formula & method & remark & result \\
\hline
cubic Ca(111)/cubic BAs(111)B interface & r2SCAN+rVV10 & this method failed a lab check: work of separation & work of separation per unit area 2.24 J/m² \\
cubic NaCl(110)/perovskite GdScO$_3$(100) interface & r2SCAN+rVV10 & - & work of separation per unit area 0.939 J/m²; shortest film–substrate distance 2.17 Å; interface dipole Δ -1.16 eV \\
tetragonal AgGaS$_2$(110)/tetragonal CuAlS$_2$(101) interface & r2SCAN+rVV10 & - & work of separation per unit area 0.586 J/m²; shortest film–substrate distance 2.26 Å; interface dipole Δ -0.621 eV \\
tetragonal TiSb$_2$(112)/hexagonal AlN(0001)B interface, fit 4 & r2SCAN+rVV10 & this method failed a lab check: work of separation & work of separation per unit area 1.99 J/m² \\
cubic NaF(100)/rock-salt MgO(100) interface & r2SCAN+rVV10 & - & work of separation per unit area 0.317 J/m²; shortest film–substrate distance 2.36 Å; interface dipole Δ -0.766 eV \\
P42/mnm IrO2(110) on I4/mmm CaO2(001) & r2SCAN+rVV10 & this method failed a lab check: work of separation & work of separation per unit area 0.771 J/m² \\
TiO$_2$(110) [P4$_2$/mnm]/tetragonal MgH$_2$(110) interface & r2SCAN+rVV10 & - & work of separation per unit area 1.64 J/m²; shortest film–substrate distance 1.96 Å; interface dipole Δ 0.104 eV \\
Fm-3m BaTe(100) on Pnma PbBr2(100) & r2SCAN+rVV10 & - & work of separation per unit area 0.316 J/m²; shortest film–substrate distance 3.16 Å; interface dipole Δ -1.32 eV \\